{"compound": "MgAl2O4", "space_group": "R3m", "method": "AM05", "remark": "doubtful: it includes the strain energy of another functional's geometry", "energy relative to the Fd-3m phase [meV atom⁻¹]": 53.33}